{"compound": "gas-phase dissociative electron attachment e⁻ + AlMe2(hmds) → AlMe2⁻ + hmds", "system": "hmds: bis(trimethylsilyl)amido", "method": "ωB97M-V//ωB97X-D3(BJ)", "remark": "not checked against measurements", "0 K thermochemical threshold energy [eV]": 4.05}
{"compound": "gas-phase ion-pair formation e⁻ + GeCl(NMe2) → GeCl⁻ + NMe2⁺ (rearranged) + e⁻", "method": "r2SCAN-D4//ωB97X-D3(BJ)", "remark": "not checked against measurements", "0 K thermochemical threshold energy [eV]": 7.77}
{"compound": "the gas-phase dissociative electron attachment e⁻ + HfCl3(NH3) → HfCl2(NH3)⁻ (as loosely held pieces) + Cl", "method": "ωB97M-V//ωB97X-D3(BJ)", "remark": "not checked against measurements", "0 K thermochemical threshold energy [eV]": 4.63}
{"compound": "gas-phase dissociative ionization e⁻ + SePhCl → SeCl⁺ + Ph + 2 e⁻", "method": "CCSD(T)//ωB97X-D3(BJ)", "remark": "not checked against measurements", "0 K thermochemical threshold energy [eV]": 12.47}
{"compound": "the gas-phase dissociative electron attachment e⁻ + CoCp(CO)(NCMe) → Co(CO)(NCMe)⁻ (rearranged) + Cp", "system": "NCMe: acetonitrile", "method": "B2GP-PLYP-D3(BJ)//ωB97X-D3(BJ)", "remark": "not checked against measurements; the double hybrid and the other functionals disagree; a ground state's spin is unsure", "0 K thermochemical threshold energy [eV]": 3.22}
{"compound": "gas-phase ion-pair formation e⁻ + GaPhCl2 → GaPhCl⁺ + Cl⁻ + e⁻", "method": "CCSD(T)//ωB97X-D3(BJ)", "remark": "not checked against measurements", "0 K thermochemical threshold energy [eV]": 7.74}
{"compound": "the gas-phase dissociative electron attachment e⁻ + LaCp2H → LaCp2⁻ + H", "method": "r2SCAN-D4//ωB97X-D3(BJ)", "remark": "not checked against measurements; a ground state's spin is unsure", "0 K thermochemical threshold energy [eV]": 2.25}
{"compound": "gas-phase dissociative ionization e⁻ + Nb(NtBu)F → Nb(NtBu)⁺ + F + 2 e⁻", "method": "CCSD(T)//ωB97X-D3(BJ)", "remark": "not checked against measurements; some of this molecule's thresholds have a large triples correction", "0 K thermochemical threshold energy [eV]": 12.49}
{"compound": "dissociative attachment of a free electron to gas-phase Nb(iPr)F4, producing NbF4 and the 2-propyl anion", "method": "ωB97M-V//ωB97X-D3(BJ)", "remark": "not checked against measurements", "0 K thermochemical threshold energy [eV]": 2.35}
{"compound": "gas-phase dissociative ionization e⁻ + Co(CO)(NO)(NMe3) → Co(NO)(NMe3)⁺ + CO + 2 e⁻", "method": "ωB97M-V//ωB97X-D3(BJ)", "remark": "not checked against measurements; spin-contaminated; a ground state's spin is unsure", "0 K thermochemical threshold energy [eV]": 7.06}
{"compound": "gas-phase dissociative ionization e⁻ + NbF5(OMe2) → NbF5 + Me2O⁺ + 2 e⁻", "method": "r2SCAN-D4//ωB97X-D3(BJ)", "remark": "not checked against measurements", "0 K thermochemical threshold energy [eV]": 10.42}
{"compound": "gas-phase dissociative electron attachment e⁻ + Pd(OH)(dmap) → Pd(OH) + dmap⁻", "system": "dmap: 1-dimethylamino-2-propoxo", "method": "B2GP-PLYP-D3(BJ)//ωB97X-D3(BJ)", "remark": "not checked against measurements", "0 K thermochemical threshold energy [eV]": 1.47}
{"compound": "the gas-phase dissociative electron attachment e⁻ + PMe2(OiPr) → PMe(OiPr)⁻ + CH3", "method": "ωB97M-V//ωB97X-D3(BJ)", "remark": "not checked against measurements", "0 K thermochemical threshold energy [eV]": 2.54}
{"compound": "reaction Fe(CO)3(NH3)(g) + e⁻ → Fe(CO)2(NH3)⁺(g) + CO(g) + 2e⁻", "method": "CCSD(T)//ωB97X-D3(BJ)", "remark": "not checked against measurements; a large triples correction; spin-contaminated", "0 K thermochemical threshold energy [eV]": 7.77}
{"compound": "Ir(CO)3 + F⁻ channel of DEA to gaseous IrF(CO)3", "method": "CCSD(T)//ωB97X-D3(BJ)", "remark": "not checked against measurements", "0 K thermochemical threshold energy [eV]": 1.38}
{"compound": "gas-phase dissociative electron attachment e⁻ + AlCl2(dmp) → AlCl(dmp) + Cl⁻", "system": "dmp: 3-dimethylaminopropyl", "method": "CCSD(T)//ωB97X-D3(BJ)", "remark": "not checked against measurements", "0 K thermochemical threshold energy [eV]": 1.90}